We ran DFT-PBEsol on supported Rh_5 cluster on bare β-phase Mo₂N(001) (putative global minimum, unreacted with the surface) (remark: the same calculation in r2SCAN+rVV10 missed its lab check; rests on an intact structure that is metastable against reacting with the surface) and found that its energy to split into adsorbed clusters of 3 and 2 atoms is 1.27 eV.

When monolayer WS₂ with an adsorbed Ir_5 cluster (putative global minimum, unreacted with the surface) is calculated with r²SCAN+rVV10 (remark: this method missed its lab check; rests on an intact structure that is metastable against reacting with the surface), the energy to split into adsorbed clusters of 3 and 2 atoms is 4.46 eV.

When Ru_5 on clean RuO₂(110) (putative global minimum, unreacted with the surface) is calculated with r²SCAN+rVV10 (remark: this method missed its lab check; rests on an intact structure that is metastable against reacting with the surface; the slab's magnetism may be an artefact), the energy to split into adsorbed clusters of 3 and 2 atoms is 2.25 eV.

When monolayer MoS₂ with an adsorbed Ta_5 cluster (putative global minimum, unreacted with the surface) is calculated with DFT-PBEsol (remark: the same calculation in r2SCAN+rVV10 missed its lab check; a much lower form may have been missed; rests on an intact structure that is metastable against reacting with the surface), the energy to split into adsorbed clusters of 3 and 2 atoms is 4.85 eV.

When monolayer MoSe₂ with an adsorbed Ru_5 cluster (putative global minimum, unreacted with the surface) is calculated with r²SCAN+rVV10 (remark: this method missed its lab check; rests on an intact structure that is metastable against reacting with the surface), the energy to split into adsorbed clusters of 3 and 2 atoms is 3.63 eV.